Simulation summary

Q: What does DFT-PBEsol give for a (110)-oriented chalcopyrite magnesium silicon nitride surface (8.2 Å thick film)?
A: The ionization potential is 5.35 eV.

Task: estimate the PBE+D3 result for a (100)-oriented lithium metagermanate surface (Cmc2₁) (4.8 Å thick film).
Answer: conduction band minimum below the vacuum level 2.47 eV

Task: estimate the DFT-PBE result for a neutral Si interstitial in 6H-SiC (P63mc) (48-atom cell).
Answer: displacement d_max of the most displaced host atom 0.212 Å

Q: What does DFT-PBEsol give for a (112̄0)-oriented ordered Sc₀.₇₅In₀.₂₅N surface (R3̄m) (6.4 Å thick film)?
A: The mean NN distance is 2.083 Å, the film thickness measured between the outermost atomic centers is 4.804 Å and the shortest interatomic contact is 2.043 Å.

Task: estimate the PET-OMAD-S (machine-learned potential) result for tin-site arsenic (As_{Sn}) in ordered Sn₀.₁₂₅Ge₀.₆₂₅Si₀.₂₅ (P3m1) (substituted fraction x = 1/4).
Answer: ΔE_sub 0.01 eV

Q: What does PET-OMat-S+D3(BJ) (machine-learned potential) give for Cd4HgS5 (R3m)?
A: The bulk elastic modulus is 58 GPa.

Q: What does DFT-PBE give for neutral lithium on the magnesium site (Li_{Mg}) in ordered LiMg₀.₅Zn₀.₅Ag₂ (R3̄m) (32 atoms/cell)?
A: The mean outward NN displacement Δr around the defect is -0.029 Å and the displacement d_max of the most displaced host atom is 0.064 Å.

Task: estimate the HSE06@PBE result for a (100)-oriented ZrOSe surface (P4/nmm) (3.6 Å thick film).
Answer: calculated bandgap 2.40 eV